Calculated properties

crystal & space group & system & method & remark & result \\
\hline
Cl-terminated Ge(001)-(2×1) & - & reaction GeH4(g) + Cl* → H* + GeH3Cl(g) (exchange with a surface group; the two bonds swap partners) at a surface Ge atom, A = 2.56 nm² per surface cell & RPBE//r²SCAN+rVV10 & not checked against measurements & adsorption energy before reaction, E(adsorbed) − E(separated) 0.20 eV; energy change on going from the separated reactants to the separated products -0.11 eV; reaction energy from separated reactants to adsorbed products, before desorption 0.62 eV; product desorption energy -0.74 eV \\
cyclo[CH$_{2}$CH$_{2}$CHCHCH] surface species on molybdenum (111) & - & - & rev-vdW-DF2 & - & q$_{ads}$ (Bader) -0.94 e; ΔΦ upon adsorption (1 adsorbate per 1.2 nm²) -0.47 eV; highest-frequency harmonic mode of the adsorbate 3037 cm⁻¹ \\
Ga + Ir system (two neutral atoms in free space) & - & CM-frame energies, classical scattering off the repulsive wall of the lowest electronic state found & scalar-relativistic CCSD(T) & not checked against measurements & elastic momentum-transfer cross section Q$_{m}$ at 100 eV 4.54 Å² \\
Mo at the Σ11 (113)[1-10] symmetric tilt grain boundary in fcc Ir & - & one solute atom per 0.86 nm² & RPBE & the same calculation in r2SCAN missed its lab check & ΔE$_{seg}$ for the most stable segregation site, bulk Ir substitutional reference (negative = attractive) -0.04 eV \\
a-HfO$_{2}$ slab with 6.7 surface OH per nm² & - & reaction Hf(NMe2)4 → HfC8H24N4(H)* (in which the surface's O-H bond parts, with what it took from the surface in brackets; Hf(NMe2)4 = tetrakis(dimethylamido)hafnium) at a full inhibitor layer of trimethoxy(phenyl)silane (bound by SiPh(OMe)3 + H* → SiC8H11O2* + CH4O; 2.5 per nm²), A = 1.19 nm² per cell & optB88-vdW//r²SCAN+rVV10 & not checked against measurements; a surface atom is drawn up, over an unknown barrier; an unconfirmed saddle; one patch of a glass that a learned potential made & saddle-point energy relative to the isolated reactants 0.57 eV; E$_{TS}$ − E$_{IS}$, with the adsorbed state as initial state (IS) 1.67 eV; ΔE‡ shift of the TS level by the inhibitor (inhibited − uninhibited, best site on each) 2.85 eV \\
AlH3Cl* + RhCl2* -> AlH2Cl* + RhHCl2* on Al/Rh-terminated RhAl (110) & - & - & optB88-vdW//rev-vdW-DF2 & this method puts whole depositions too far uphill & ΔE of reaction with adsorbates at infinite separation -0.07 eV \\
gaseous antimony triiodide (SbI3) & - & Sb atom (bonded to 3 I), molecule in vacuo & r²SCAN ΔSCF on r²SCAN+rVV10 geometries & its lab check passed, but lacked some of these elements; its calibration, in a metal, may not carry over & Sb 3d5/2 binding energy (referenced to the vacuum level, calibrated to one measured line) 536.59 eV \\
hcp Ru(10-10) roughened by a two-layer-high mound of about one monolayer of its own atoms & - & terminated with the top layer 0.78 Å above the second layer, surface cell area 92 Å² & r²SCAN & not checked against measurements & share of surface-reflected electrons that conserve k∥ 0.24; interband reflection fraction for electrons 0.59 \\
insertion reaction CrO$_{2}$Cl$_{2}$ + SiH$_{2}$ → CrO$_{2}$(SiH$_{2}$Cl)Cl in the gas phase & - & - & PBE0-D3(BJ) on a saddle from the learned potential OrbMol-v2 & not checked against measurements; DFT didn't confirm this saddle & relative electronic energy of the singlet TS for step 1 of 2 (separated reactants taken as zero) -102.0 kJ/mol; relative electronic energy of the singlet TS for step 2 of 2 (separated reactants taken as zero) -236.4 kJ/mol \\
SiMe3(OMe) adsorbed on bare cubic TaN(100), distorted & - & molecular adsorbate, areal density 0.65 nm⁻² & rev-vdW-DF2 & the thin slab distorts; the surface is metastable, as it has a lower form; at best metastable, as a reacted form is lower in r2SCAN+rVV10 & shortest adsorbate–surface O–Ta distance 2.32 angstrom \\
bare (100) face of TiN & - & surface Ti atom (bonded to 5 N, and to N of the adsorbate; 0.1 Å below the adsorbate-free surface's top heavy atom) beside intact adsorbed NF3, areal coverage of 0.86 per square nanometer & PBEsol ΔSCF on r²SCAN+rVV10 geometries & its lab check passed, but had no case like this; at best metastable, as a reacted form is lower & XPS chemical shift of Ti 2p3/2 from the substrate component -0.02 eV \\
an isolated pair of neutral Cs atoms & - & lowest electronic state found, relative to the separate atoms & scalar-relativistic r²SCAN & not checked against measurements & interaction energy at a separation of 3.75 Å 0.031 eV; interaction energy at a separation of 4 Å -0.110 eV \\
the fcc Rh(111) / 3.6 B atoms per nm² / fcc Rh(111) junction & - & listed from the bottom up, close-packed rows parallel, the two leads aligned & GGA-PBEsol & the same calculation in r2SCAN missed its lab check; an idealized interface & work of separation along the weakest cleavage plane 4.74 J/m2 \\
aqueous-phase Si–Cl scission of SiCl$_{2}$(OH)-Cl by the OH⁻ ion & - & explicit solvation by 3 further H2O, 1 mol dm⁻³ etchant, by an associative mechanism & PBE0-D3(BJ)/SMD//B3LYP-D4 & this method missed its lab check & Gibbs energy change ΔG for forming the prereaction complex from the separated reactants at 25 °C -51.6 kJ/mol; Gibbs free energy change at 25 °C from the separated reactants to transition state 1 (Si-O bond-forming step) 13.4 kJ/mol; G(adduct intermediate) − G(separated reactants) at 25 °C 10.9 kJ/mol; G(TS2) − ΣG(isolated reactants) for Si–Cl bond breaking with 3 H transfers at 25 °C 20.8 kJ/mol; Gibbs free energy of the product complex relative to the separated reactants at 25 °C -132.2 kJ/mol \\
amorphous Al$_{2}$SiO$_{5}$ network & - & one Ar atom, closest guest–host pair Ar···O at 2.51 Å, in one cell's bottleneck, bounded by a ring of 4 Al, 2 Si and 6 O and centred 1.58 Å from the nearest atom of the glass without the guest & r²SCAN on r²SCAN+rVV10 geometries & not checked against measurements; a learned potential made the glass; bonds of the glass change & E$_{a}$ for permeation (highest transition state on the easiest route through the glass vs. the free gas) 4.01 eV; bottleneck energy of the easiest diffusion path through the glass, relative to the most stable site 3.61 eV \\
the gas-phase reaction Ge(OiPr)2 → Ge(OH)(OiPr) + propene & - & - & ωB97M(2)//PBE0-D3(BJ) & not checked against measurements & ΔH_298K for the reaction 63.0 kJ/mol \\
dissociative electron attachment to gas-phase HCl yielding H⁻ and Cl & - & - & ωB97M-V//ωB97X-D3(BJ) & not checked against measurements & minimum energy thermochemically required for the reaction at 0 K 3.63 eV \\
2H-tungsten disulfide & - & arsenic on the sulfur site, optimal growth conditions for doping, As at 0 eV and S at -1.23 eV on a chemical-potential scale where the pure elements are 0 & r²SCAN+rVV10 with HSE06 band edges + a hydrogenic model with r²SCAN's band mass & not checked against measurements & E$_{form}$ at the VBM (q = 0) 0.93 eV \\
perovskite-structured CaZrO$_{3}$ & - & (001)-oriented film under 0% biaxial strain, Pnma phase & r²SCAN+rVV10 & not checked against measurements & fractional contribution of oxygen to the valence band edge 0.96; normalized projection of the CBM onto Zr atoms 0.86; normalized projection of the CBM onto O atoms 0.08; normalized projection of the CBM onto Ca atoms 0.06 \\
low-density amorphous InGaZnO$_{4}$ (5.24 g/cm³) & - & Zn atom (neighbours O at 1.86, 1.92 and 1.93 Å; nearest metal Zn at 3.06 Å), sample 1, generated by quenching, no defect introduced & r²SCAN ΔSCF & not checked against measurements; a learned potential made the glass & ΔBE(Zn 2p) relative to the Zn mean in the defect-free film 0.63 eV \\
the gas-phase reaction WBr5 → WBr4 + Br & - & - & r²SCAN-D4//PBE0-D3(BJ) & spin-orbit coupling is treated only roughly & bond strength as the dissociation enthalpy at T = 298 K 207.2 kJ/mol \\
Ga-doped wurtzite Al$_{0.67}$Sc$_{0.33}$N with Ga on 33.3% of cation sites & - & σ = 0, single SQS configuration, Sc$_{16}$Al$_{16}$Ga$_{16}$N$_{48}$ & r²SCAN+rVV10 & - & calculated density 4.282 g cm⁻³; effective frequency of polar phonons polarized perpendicular to c 575 cm⁻¹; effective IR-active phonon frequency for E ∥ c 482 cm⁻¹ \\
4H-SiC & P63mc & interstitial C next to interstitial O, 4H polytype, charge +1, Cs symmetry, local vibrational mode: the highest of 4, mainly a stretch of C-C & r²SCAN & - & fraction of the mode's kinetic energy localized on the defect's C atom 0.70; fractional contribution to the mode kinetic energy from one C neighbor 1.43 Å from the defect's C 0.23; fraction of the mode's kinetic energy on a Si atom 1.72 Å from the defect's C atom 0.02; fraction of the mode's kinetic energy localized on the defect's O atom 0.02; angle between the c axis and the displacement of the defect C atom 7 deg \\
CaZnSn & P6$_{3}$/mmc & r2SCAN-relaxed structure & HSE & its Fermi surface is small, so slight doping could change this greatly & specific Sharvin conductance, (0001) plane 0.0222 ×10¹⁵ S/m²; specific Sharvin conductance, (10$\bar{1}$0) plane 0.0518 ×10¹⁵ S/m²; specific Sharvin conductance, (11$\bar{2}$0) plane 0.0531 ×10¹⁵ S/m²; specific Sharvin conductance, (10$\bar{1}$1) plane 0.0482 ×10¹⁵ S/m² \\
adsorbate-free Cu(111) & - & C atom (in C3H7Cl2Si; bonded to 2 H and 2 C) of reacted Si(nPr)Cl3 (split into C3H7Cl2Si (on Cu) and Cl (on Cu)), areal coverage of 1.14 per square nanometer & r²SCAN on r²SCAN+rVV10 geometries & other products may be lower & ground-state partial charge on C from Bader analysis 0.03 e; final-state Bader charge of C, including the core-hole charge -1.08 e; Bader electron gain ΔN of the adsorbate in response to core ionization (overestimates the transferred charge) 0.52 \\
gaseous Nb(NH2)2⁺ & - & triplet, cation of: diamidoniobium & ωB97X-D3(BJ) & - & central atom–ligand distance d(Nb–N) 1.907 angstrom; N-Nb-N bond angle 113 deg \\
one chromium atom on an unsupported GaSe monolayer with one selenium vacancy on the upper side & - & - & rev-vdW-DF2 on r²SCAN+rVV10 geometries & not checked against measurements; a trap on the path costs more to leave; from below, a trap on the path costs more to leave; the highest hop lies on one face, not in the crossing; leaving the opening costs more & permeation barrier through the sheet from the upper side, relative to the adsorption site where the atom lands 1.18 eV; penetration barrier from below, relative to the landing site 0.23 eV \\
a-InGaZnO (In:Ga:Zn = 2:1:3) & - & O atom (bonded to 1 In, 1 Ga and 2 Zn; 3.46 Å from the defect) at interstitial H (charge +1; as a hydroxyl; nearest metals Zn at 2.5 Å, Zn at 2.5 Å, In at 2.7 Å, Zn at 2.7 Å and In at 3.0 Å) & r²SCAN & such values missed their lab check; a learned potential made the glass & C_Q (e²qQ/h) of ¹⁷O -2.65 MHz; η$_{Q}$ 0.49 \\
monoclinic ZrO2 & P21/c & P on Zr's site, in the growth that favours it most, with chemical potentials relative to the elements of 0 eV for P and -4.18 eV for Zr & r²SCAN with HSE06 band edges & not checked against measurements & E$_{form}$ at the VBM (q = +1) -0.47 eV; E$_{form}$ at the VBM (q = 0) 3.17 eV; E$_{form}$ at the VBM (q = -1) 5.96 eV; midgap formation energy 2.13 eV \\
fcc Ir(111) under a thin melt-quenched SiO2 layer & - & layer of 38 atoms per nm², mean of 2 samples, 102 Å² surface cell & r²SCAN + Boltzmann transport & this method missed its lab check; a learned potential made the layer & 1 - p (0 for a specular surface) 0.837; (ρ − ρ$_{bulk}$)·d per surface of a thick film 4.91 μΩ cm nm \\
($\bar{1}$11)-oriented β-ZrF$_{4}$ surface & - & reaction Zr* + F* + HNMe2(g) → Zr(NMe2)* + HF(g) at a top Zr atom (originally bonded to 6 F), surface area of 1.80 nm² per cell & RPBE//r²SCAN+rVV10 & not checked against measurements & energy of reaction for ligand uptake 1.08 eV \\
Ag + Au system (two neutral atoms in free space) & - & lowest-energy electronic solution found, head-on encounter, energy as E$_{CM}$ & scalar-relativistic r²SCAN & not checked against measurements & apsis of the collision at 1 eV 1.989 angstrom; apsis of the collision at 3 eV 1.902 angstrom; apsis of the collision at 10 eV 1.733 angstrom; apsis of the collision at 30 eV 1.519 angstrom; apsis of the collision at 100 eV 1.249 angstrom; apsis of the collision at 300 eV 0.996 angstrom \\